First-principles data

We ran optB88-vdW on Ca2MgCo2 [C2/m] and found that its N(E) within ~0.4 eV of E_F is 0.873 states/eV per atom, its spin polarization near E_F is -34.17 % and its maximum atom-resolved spin moment is 0.870 μB.
When hcp aluminum [P6_3/mmc] is calculated with MGGAC, the N(E) within ~0.4 eV of E_F is 0.366 states/eV per atom.
We ran AM05 on Fe substituting for Ir in IrGe4 [P3121] (1 in 6) and found that its N(E) within ~0.4 eV of E_F is 0.265 states/eV per atom.
We ran DFT-HSE06 on Nb3Au2 [I4/mmm] and found that its N(E) within ~0.4 eV of E_F is 0.499 states/eV per atom.
When a magnesium dopant on a cobalt site in Co3Si [P6_3/mmc] (1 in 18) is calculated with HSE12, the N(E) within ~0.4 eV of E_F is 0.272 states/eV per atom.
We ran r2SCAN+rVV10 on a neutral vacant boron site in Ti2FeRh5B2 [P4/mbm] (40-atom cell) and found that its N(E) within ~0.4 eV of E_F is 0.605 states/eV per atom and its maximum atom-resolved spin moment is 3.475 μB.
We ran DFT-r2SCAN on ScMnRuSi2 [I-4m2] and found that its N(E) within ~0.4 eV of E_F is 0.366 states/eV per atom, its spin polarization near E_F is 14.94 %, its Hill-averaged shear modulus G_H is 77.19 GPa, its Hill Young's modulus E_H is 198.2 GPa, its elastic stiffness c11 is 229.1 GPa and its elastic stiffness c12 is 118.6 GPa.
When a neutral Ru-on-Mg antisite (10-fold site) in Mg3Y4Ru2 [P2/m] (36-atom cell) is calculated with DFT-HSE06, the N(E) within ~0.4 eV of E_F is 0.582 states/eV per atom.